We ran GGA-PBEsol on PtCdGa (space group F4̄3m) (remark: doubtful) and found that its mixing energy relative to PtCd₂ and PtGa₂ in the Fm3̄m structure is 60.81 meV per atom.